Calculated properties

crystal; symmetry; case; method; average nearest-neighbor distance [Å]; distance between the top and bottom atomic planes of the slab [Å]; minimum distance between any two atoms [Å]
HfZrO4 (hafnium zirconate); P21, #4; (100) face, 15.3 Å film; PBE; 2.057; 14.47; 1.952